First-principles data

* AgCuCoF6 (P-31c): r²SCAN+U shortest Cu–F distance 1.93 Å, shortest Co–F distance 2.04 Å, shortest Ag–F distance 2.34 Å
* Ba6 P1 Sn2 (P2₁/c): r²SCAN shortest Ba–P distance 3.08 Å, shortest Ba–Sn distance 3.51 Å
* KF5 (P-1): r²SCAN NN F–F separation 1.46 Å, shortest K–F distance 2.63 Å
* Al2 Ca8 Zn1 (C2/m): r²SCAN shortest Ca–Al distance 3.16 Å, shortest Ca–Zn distance 3.18 Å
* Ba7 S5 Se1 (Cmcm): r²SCAN+rVV10 shortest Ba–S distance 3.07 Å, shortest Ba–Se distance 3.34 Å
* Ba4 Pt1 Rh1 (C2/c): r²SCAN+rVV10 shortest Ba–Rh distance 2.80 Å, shortest Ba–Pt distance 3.05 Å
* C3 Re1 Y3 (Cmcm): r²SCAN shortest Re–C distance 1.92 Å, shortest Y–C distance 2.44 Å
* Li2IrO3 (C2/c): r²SCAN shortest Li–O distance 1.98 Å, shortest Ir–O distance 2.00 Å
* Ca3 Co2 La4 (C2/m): r²SCAN shortest La–Co distance 2.55 Å, shortest Ca–Co distance 2.91 Å, shortest Ca–La distance 3.87 Å
* SrZnPu2N4 (Cmcm): r²SCAN shortest Zn–N distance 1.98 Å, shortest Pu–N distance 2.28 Å, shortest Sr–N distance 2.66 Å
* Bi1 C2 Y4 (Cmcm): r²SCAN shortest Y–C distance 2.43 Å, shortest Y–Bi distance 3.08 Å